Calculated properties

We ran r2SCAN+rVV10 on the band of the C-H stretch of CH3 bonded to N (the higher in wavenumber of 2 such; one mode per cell) at the reacting site after the step Hf-O-H* + Zr(NMe2)4 → Hf-O-Zr(NMe2)3* + HNMe2 (earlier: HfCl4 binds at O-H and loses Cl as HCl, then H2O replaces the grafted group's Cl with OH, releasing HCl (three times)) on α-cristobalite SiO2(101) with a single-silanol density of 4.9 nm⁻² (1.6 nm² cell) (remark: such values missed their lab check in r2SCAN+rVV10; the product may have lower forms) and found that its harmonic wavenumber is 3013 cm⁻¹, its fundamental frequency in the Morse oscillator model is 2883 cm⁻¹ and its harmonic wavenumber with deuterium substituted for hydrogen is 2221 cm⁻¹.